We ran PBE on a (110)-oriented surface of Ca3CdO4 (P4/mmm) (4.8 Å thick film) and found that its electron affinity (EA) is 1.61 eV.